Calculated properties

compound; case; theory; remark; vertical emission energy if radiative (hole capture at charge +1) [eV]; vertical photoionization energy (hole release from charge +2) [eV]
baddeleyite-type hafnium(IV) oxide; Te_{O} center, on the O site with 3 Hf neighbours at a mean 2.08 Å, net spin 0 μB at charge +2 and 1 μB at charge +1; DD-r2SCAN; "it has rearranged away from the named sites; a lower electronic state was found; one charge is never the lowest (negative U); the host also self-traps holes; such values missed their lab check"; 1.74; 5.31